First-principles data

Q: What does DFT-r2SCAN give for the (010) surface of GdAsO3 (space group P21/c)?
A: The surface energy γ is 0.6 J m-2.